Simulation summary

YAu6Al [C2/m, no. 12], neutral point defect V(Y), 32-atom host supercell by PBEsol → mean density of states in a window of roughly ±0.4 eV centred on EF 0.316 states/eV per atom
Ba2RhNi [R3m], neutral Ni vacancy, 28-atom cell, from the pure elements by SOGGA (remark: doubtful: it includes the strain energy of another functional's geometry) → formation enthalpy 0.99 eV
MoPt2Si3 [Pmc21, no. 26], point defect Pd(Pt) (10-fold site), 1 out of 8 by PET-MAD-S 1.6 (machine-learned potential) → substitution energy 0.26 eV
Sc2Rh3Sn2 [R3m, no. 160], point defect Bi(Sn) (11-fold site), 1 out of 8 by r2SCAN+SOC → mean density of states in a window of roughly ±0.4 eV centred on EF 0.330 states/eV per atom
MgAg3, (0001) film, about 7 Å thick by WC → mean density of states in a window of roughly ±0.2 eV centred on EF 0.385 states/eV per atom
CaCdI4 [C2/m, no. 12], two-dimensional (2D) nanosheet, layer number N = 1 by r2SCAN+D3(BJ)+SOC → IP 6.59 eV
Ca3YHf2As6 [C2/m], (010) surface, 5.9 Å film by HSEsol (remark: doubtful: it includes the strain energy of another functional's geometry) → γ_surf 1.37 J m⁻²
In2Ga4PAs5 [Cm], Al substituting for In (next to 2 As and 2 P), 1 in 6 by HSE06 (remark: doubtful: it includes the strain energy of another functional's geometry) → substitution energy -0.62 eV
Co4Ni3Ag [P2/m], neutral Ni vacancy (next to 2 Ag, 7 Co and 3 Ni), 32-atom cell, from the pure elements by MACE-MPA-0 (machine-learned potential) → formation enthalpy 1.44 eV
YbNi2P2 [I4/mmm, no. 139] by HSE06 → mean density of states in a window of roughly ±0.2 eV centred on EF 0.304 states/eV per atom
InAlTe2 [R3m] by PET-OMAD-S (machine-learned potential) (remark: without LO-TO splitting) → top zone-centre optical mode 268 cm⁻¹
Ca6FeN5 [P63/mcm, no. 193], neutral point defect Cu(i), 24-atom supercell, elemental reference states by mBEEF (remark: doubtful: it includes the strain energy of another functional's geometry) → formation enthalpy 1.62 eV
Ba7In3O2 [P2/m, no. 10], point defect La(Ba) (site 3 of 4), 1 out of 14 by r2SCAN+D3(BJ)-ATM → mean density of states in a window of roughly ±0.4 eV centred on EF 0.480 states/eV per atom
Y2LuScO6 [P-6m2, no. 187], (11-20) face, 7.2 Å thin film by SCAN+rVV10 → EA 1.69 eV
Cu2P [Fm-3m, no. 225], (111) face, 9.4 Å thin film by HSE06 → calculated band gap 0.00 eV
BaPb5HfO8 [Immm, no. 71] by SevenNet-0 (machine-learned potential) → B0 81 GPa
Mn2ZrGe2 [I4/mmm, no. 139], (100) face, 5.6 Å thin film by PBEsol → magnetic moment per atom 0.89 μB per atom
alpha-OsP4 [P21/c, no. 14], (010) face, 9.3 Å thin film by HSE06 → average nearest-neighbor distance 2.202 Å, geometric slab thickness excluding atomic radii 8.752 Å, smallest interatomic separation 2.137 Å
BaScSi [P4/nmm, no. 129], (101) face, 8.0 Å thin film by r²SCAN → mean density of states in a window of roughly ±0.2 eV centred on EF 0.906 states/eV per atom
AgCd2AlTe4 [I-42m], Co substituting for Al, 1 in 4 by r2SCAN+rVV10 → total magnetic moment per cell 2 Bohr magnetons, highest spin moment of any atom 2.180 Bohr magnetons
Ta2WMoN4 [P3m1, no. 156] by SOGGA → mean density of states in a window of roughly ±0.4 eV centred on EF 0.306 states/eV per atom
HfNb2Se6, two-dimensional (2D) nanosheet by PBEsol → mean density of states in a window of roughly ±0.4 eV centred on EF 0.494 states/eV per atom
MoGe2 [P6222, no. 180], (0001) face, 6.7 Å thin film by MS0 → WF 4.35 eV
Pd7AlGe2 [I4/mmm, no. 139], point defect As(Ge), 1 out of 6 by PET-OMat-S (machine-learned potential) → substitution energy 0.24 eV
BaMg2S3 [Immm, no. 71], (010) face, 5.2 Å thin film by r²SCAN → γ_surf 0.41 J m⁻²
Hf2Si [I4/mcm, no. 140], point defect Pd(Si), 1 out of 8 by r²SCAN → substitution energy 1.58 eV
LaSc3Al8 [P3m1, no. 156], neutral point defect V(Al) (next to 6 Al, 2 La and 4 Sc), 36-atom supercell, elemental reference states by PET-OMAD-S (machine-learned potential) → formation enthalpy 1.51 eV
Ta2CN [P-6m2, no. 187], (11-20) face, 5.9 Å thin film by PET-OMAD-S (machine-learned potential) → γ_surf 2.87 J m⁻²
Zn2Sn2P2BiSb [P1, no. 1] by r²SCAN → excess enthalpy over a mechanical mixture of Cc ZnSnPSb and Cc ZnSnPBi 1.578 meV/atom
NaFeGe2O6 [C2/c, no. 15] by r²SCAN (remark: not the ground state) → atomic volume 11.8 A^3/atom
FrPbBi [Imm2, no. 44] by PBEsol (remark: doubtful: the gap is so narrow that the bands may be crossed or inverted) → calculated band gap 0.06 eV
Nb2W2S5Se3 [P1, no. 1], point defect Sb(Se) (site 3 of 3), 1 out of 6 by rMS-RPBEl (remark: doubtful: it includes the strain energy of another functional's geometry) → substitution energy 2.00 eV